Calculated properties

Q: What does LDA on r2SCAN+rVV10 geometries give for a free-standing (100) film of 6 cation layers cut from polar orthorhombic (Pca21) Hf0.5Zr0.5O2 (polar axis c, Hf and Zr in alternate planes, 1×2 cell, bare, doped with 1 La for Hf and 1 F for O per 51 Å² cell, dopants in the middle layers) (remark: not checked against measurements; its sign can depend on which middle layer the dopants took)?
A: The change in vacuum level difference upon doping (initially higher-E_vac face minus initially lower-E_vac face) is -0.32 eV.

Task: estimate the LDA on r2SCAN+rVV10 geometries result for a slab model of the orthorhombic Pca21 HfO₂ (111) surface (free-standing, 6 cation layers) (polar c axis, 1 OH⁻ and 1 H⁺ on the positive and negative faces respectively, doping 2 Gd_Hf and 1 O vacancy per 45 Å², dopants at the negative-face surface cation layer) (remark: not checked against measurements; includes a lasting rearrangement of the host; sensitive to the arrangement of H).
Answer: vacuum-level step change ΔΔE_vac (doped minus undoped, positive minus negative side of the polarisation) 0.95 eV

Task: estimate the PBEsol on r2SCAN+rVV10 geometries result for a freestanding HfO₂ membrane with (1̄11) faces and 6 cation layers, derived from the monoclinic P21/c polymorph (2 H₂O adsorbed per face, 2 Y for Hf and 1 O vacancy per 44 Å² cell, dopants in the outermost cation layer) (remark: not checked against measurements; includes a lasting rearrangement of the host; sensitive to the arrangement of H).
Answer: Δ(E_vac,near − E_vac,far) on doping (faces near to and far from the dopants) -0.38 eV